[DFT (LDA)] delafossite CoPdO2 [R-3m], uniaxial [0001] strain of +2%: density of states within about 0.2 eV of the Fermi level = 0.271 states/eV per atom, mean Fermi velocity = 3.413 10⁵ m/s
[DFT-PBEsol] CoPt2W [Cmcm], at 4 GPa: density of states within about 0.2 eV of the Fermi level = 0.893 states/eV per atom, spin polarisation near the Fermi level = -32.63 %, largest spin moment on one atom = 0.391 μB, magnetocrystalline anisotropy (positive for an easy axis) = -0.061 meV/atom, magnetocrystalline anisotropy per volume (positive for an easy axis) = -0.716 MJ/m³, orbital moment of the most magnetic element = 0.012 μB